DFT results

When the reaction Ti-O + H2 → Ti-H + H-O of one molecule with one Ti-O bond in TiO2 (amorphous) (at the top of the barrier, for one 1.83 Å bond picked for a low TS, first shell of attacked Ti: 6 O, of leaving O: 2 Ti, angle at that O: 146°) is calculated with r2SCAN+rVV10 (remark: a learned potential made the glass; other bonds change too; reducing the cations instead may be far more favourable; the attacked bond doesn't fully break; a higher saddle may lie on the way), the imaginary wavenumber with the rest of the glass held still is 371 cm-1, the distance from the attacked Ti to the leaving O is 1.97 Å, the distance from the attacked Ti to the molecule's attacking H is 2.50 Å, the distance from the molecule's attacking H to the transferred H is 1.06 Å and the distance from the leaving O to the transferred H is 1.14 Å.